Calculated properties

Calculations on gas-phase Si(CH3)3(N(CH3)2) + PH3 ⟶ CH3Si(CH3)2PH2 + HN(CH3)2 with ωB97M-V//ωB97X-D3(BJ) (remark: this method missed its lab check on activation energies) yield an activation enthalpy at 298 K (from separated reactants, singlet path) of 142.7 kJ/mol.
Calculations on one impact of a neutral 5 eV O atom on reconstructed F-terminated amorphous SiO2 (normal incidence, aimed 0.1 Å from the highest Si atom, on a line passing 0.89 Å from an F 0.8 Å above the top and 0.10 Å from an Si 0.4 Å below the top, slab at 0 K) with r2SCAN molecular dynamics (remark: not checked against measurements; one trajectory, not a mean; a learned potential made the glass) yield a relaxed depth of the O that stays (below the host's highest atom, negative above it) of -0.4 Å, a number of the slab's bonds left broken (between the atoms that remain, after relaxing) of 1 and a number of new bonds in the slab (between the atoms that remain, after relaxing) of 0.00.
With DFT-PBEsol, we obtain for the band of the antisymmetric C-H stretch of CH3 bonded to O (2 modes per cell) at the reacting site before the step OMe* → O* + CH3* (earlier: OMe is adsorbed alone) on uncovered (111) face of rhodium (slab model with a cell area of 1.0 nm²) (remark: not checked against measurements) an infrared intensity (per cell, field normal to the surface) of 0.0 km/mol.
With DFT-HSE06, we obtain for oxygen vacancy near the Al2O3/Ge(001) interface (amorphous Al2O3 side, 6.0 Å from Ge/Al2O3 interface 1 at the upper Ge(001) face, site coordinated to 3 Al) (remark: one site in one model; one charge is only metastable; includes a wider rearrangement of the stack; not converged with the cell's size; a lower structure may be missing; this method missed its lab check) a transition level above valence band of Ge (+2/+1) of 3.58 eV, a transition level below conduction band of Ge (+2/+1) of -2.91 eV, a transition level above valence band of amorphous Al2O3 (+2/+1) of 5.84 eV, a transition level below conduction band of amorphous Al2O3 (+2/+1) of -0.41 eV, a transition level above valence band of Ge (+2/0) of 2.44 eV and a transition level below conduction band of Ge (+2/0) of -1.78 eV.
With DD-PBE0 on HSE06 geometries, we obtain for the Ga_Al-C_N complex in wurtzite AlN (charge 0, spin 1/2, about C1 symmetry, nucleus: Ga with 1 C at 1.93 Å and 3 N at 1.95 to 1.96 Å, part of the defect, 1.93 Å from the atom with the most spin) (remark: the isotropic part lacks core polarization) an isotropic ⁶⁹Ga hyperfine coupling a of -100 MHz and an axial ⁶⁹Ga hyperfine coupling b (A∥ = a + 2b) of 2.07 MHz.
With optB88-vdW on rev-vdW-DF2 geometries, we obtain for an ordered monolayer of the phosphonic acid C18H39O3P (R-PO(OH)2 → RPO3* + H2, R = octadecyl) on clean Ag(111) single-crystal surface (surface density 3.47 molecules per nm², 1 in each cell) (remark: this kind of calculation missed its lab check; such changes were mostly too negative; noisy by about 0.05 eV) a change in work function on coating of 0.14 eV.
Calculations on an In atom (bonded to 5 O and 1 H; to 6 O without the defect; 1.90 Å from the defect) at interstitial H (charge -1; as H on metal; nearest metals In at 1.8 Å, In at 1.9 Å, Zn at 3.0 Å, In at 3.2 Å and Ga at 3.2 Å) in amorphous In-Ga-Zn-O (In:Ga:Zn = 3:2:1) with HSE06 on r2SCAN geometries (remark: such values missed their lab check, which had only other elements; a learned potential made the glass; usually not the lowest form at this charge; includes a lasting rearrangement of the glass) yield a quadrupole coupling C_Q of ¹¹⁵In of 213 MHz.
With TASK, we obtain for an interfacial N dangling bond backed by two Ga and one Al, with F added, in Si3N4 on the polar faces of Al0.25Ga0.75N (at a depth of 1.1 Å in Al0.25Ga0.75N, measured from interface 2 between its N face (000-1) and Si3N4) (remark: one site in one model; a lower structure may be missing; the passivant doesn't stay bonded at the defect; the defect moves or rebonds away from this site; the same calculation in HSE06 missed its lab check) a transition level above valence band of Al0.25Ga0.75N (0/-1) of 1.48 eV and a transition level above valence band of Al0.25Ga0.75N (-1/-2) of 1.52 eV.
Calculations on a Ga vacancy with added 3 H near the interface of Al2O3 on As-terminated In0.5Ga0.5As(001) (5.4 Å deep in In0.5Ga0.5As, interface 1, top As-terminated In0.5Ga0.5As(001)/Al2O3 interface) with DFT-HSE06 (remark: one site in one model; one charge is only metastable; this method missed its lab check) yield a transition level above valence band of In0.5Ga0.5As (+2/0) of -0.24 eV and a transition level above valence band of In0.5Ga0.5As (+1/0) of -0.58 eV.
Calculations on a C atom (bonded to 2 H, N and C; one of 4 alike) of intact adsorbed Hf(NEtMe)4 on amorphous Al2O3 with 7.2 OH per nm² (coverage 0.45 per nm²) with HSE06 ΔSCF on r2SCAN+rVV10 geometries (remark: not checked against measurements; one small patch, and a learned potential made the glass; the surface is metastable, as it has a lower form; at best metastable, as a reacted form is lower) yield a core-level C 1s binding-energy shift (relative to C bonded to 2 H, N and C in gaseous Hf(NEtMe)4) of -0.20 eV.
With r2SCAN ΔSCF, we obtain for Ti on Mg's site next to interstitial H in MgO in Fm-3m (charge +1, atom: Mg with 1 H at 1.92 Å and 6 O at 2.05 to 2.26 Å, 1.9 Å from the defect) (remark: such values missed their lab check, which had only other elements; the frozen core may make Mg's shifts 10 to 20% too large) a core-level Mg 2p binding-energy shift (relative to the perfect crystal) of 0.71 eV, an initial-state part of the Mg 2p shift (relative to the perfect crystal) of 0.76 eV and a final-state (screening) part of the Mg 2p shift (relative to the perfect crystal) of -0.05 eV.
With r2SCAN on HSE06 geometries, we obtain for the Li_i-La_Hf complex in monoclinic HfO2 (charge +1, spin 1/2, about C1 symmetry, nucleus: O with 1 Li at 2.02 Å, 2 Hf at 2.03 to 2.11 Å, 1 O at 2.13 Å and 1 La at 2.45 Å, 2.13 Å from the atom with the most spin) a quadrupole coupling eQVzz/h of ¹⁷O of -5.19 MHz and a net spin on the atom (in its Voronoi cell) of 0.359 electrons.
Calculations on the etch step (*Ge)(*Si)(*SiCl)GeCl + H(g) → (*Ge)(*Si)GeHCl + *SiCl• (H• breaking the Ge-Si dimer bond, from the Ge side) on Cl-terminated Si0.5Ge0.5(100)-(2×1) with one Cl per dimer atom (at a site with one Ge that starts bonded to Cl at 2.16, Si at 2.41, Si at 2.47 and Ge at 2.44 Å, whose 2.47 Å bond breaks, 1.22 nm² cell) with HSE06-D3(BJ)//r2SCAN+rVV10 (remark: its k-points omit Γ, so the gap may be too wide; one random arrangement of the alloy) yield a calculated gap of the thin slab with its surface states (before the step) of 1.89 eV, a highest occupied level of the slab (before the step, relative to vacuum) of -6.56 eV, a lowest unoccupied level of the slab (before the step, relative to vacuum) of -4.67 eV and a calculated gap of the thin slab with its surface states (with the products adsorbed) of 1.37 eV.
With HSE06 on r2SCAN geometries, we obtain for a Zn atom (bonded to 4 O; 2.52 Å from the defect) at an O vacancy with one H 2.2 Å away (charge -1; as H on metal; the missing O was bonded to 2 Ga and 1 Zn; the metals nearest to the vacant site are Ga at 1.6 Å, Ga at 1.6 Å, Zn at 2.1 Å, Ga at 3.2 Å and Zn at 3.4 Å) in amorphous InGaZnO4 (cooled at 3 K/ps) (remark: such values missed their lab check; a learned potential made the glass; metals trap two of the electrons, and in HSE06 such forms are almost never as stable as charge +1) a quadrupole coupling C_Q of ⁶⁷Zn of 35.6 MHz.
With DFT-r2SCAN, we obtain for a substrate-free layer, 0.71 nm thick, parallel to the (111) plane of Au in Fm-3m, No. 225 (slab of 3 atomic layers, ordered N adlayer (6.8 atoms/nm²) on the top surface) (remark: not checked against measurements; the adsorbed layer is unstable against desorbing as molecules) an adsorption energy per N atom (against ½ N2, negative if bound, without zero-point energy) of 2.73 eV.
Calculations on the addition reaction RuOF4 + N2H4 → Ru(NH2NH)(OH)F4 in the gas phase with PBE0-D3(BJ)//ωB97X-D3(BJ) (remark: not checked against measurements) yield an activation enthalpy at 298 K (from separated reactants, triplet path) of -10.5 kJ/mol.